Computed values

[rev-vdW-DF2] interstitial C atom beneath the Al₃Ti(110) surface with Al termination, C coverage of 1.4 atoms/nm², most favorable site 2.15 to 5 Å beneath the surface: lowest of three vibrational eigenfrequencies with only the C atom free to move = 402 cm⁻¹, middle of the three vibrational frequencies of C (host atoms fixed) = 663 cm⁻¹, C local vibrational mode (LVM) frequency, highest of three, host frozen = 670 cm⁻¹